Computed values

orthorhombic Zn2SrO3 (Immm) was studied in r2SCAN+rVV10, where its enthalpy of formation equals -2.12 eV atom⁻¹.

Within r2SCAN, cubic AlMoFe2 (Fm-3m) is found to have an enthalpy of formation of -0.11 eV atom⁻¹.

Within r2SCAN, L12 In3Y (non-spin-polarized) is found to have an enthalpy of formation of -0.53 eV atom⁻¹.

tetragonal Ni4Co (I4/mmm) was studied in r2SCAN, where its enthalpy of formation equals 0.00 eV atom⁻¹.

Within r2SCAN+U, monoclinic Mo2Hg2O7 (P2/c) is found to have an enthalpy of formation of -1.52 eV atom⁻¹.

FeCrTeO6 (P42nm) was studied in r2SCAN, where its enthalpy of formation equals -1.68 eV atom⁻¹.

cubic SnGaCo2 (Fm-3m) was studied in r2SCAN, where its enthalpy of formation equals 0.06 eV atom⁻¹.

cubic Cu7Si (Fm-3m) was studied in r2SCAN, where its enthalpy of formation equals -0.04 eV atom⁻¹.

orthorhombic CoScSi3 (Cmmm) was studied in r2SCAN, where its enthalpy of formation equals -0.57 eV atom⁻¹.

zircon (ZrSiO4) was studied in r2SCAN, where its enthalpy of formation equals -3.42 eV atom⁻¹. Experiment gives it a formation enthalpy of -2023.8 kJ/mol (zircon, 298 K).

monoclinic As16S17 (P2) was studied in HSE06+D3, where its enthalpy of formation equals -0.10 eV atom⁻¹.

C3N4 (P63/m) was studied in r2SCAN, where its enthalpy of formation equals 0.52 eV atom⁻¹.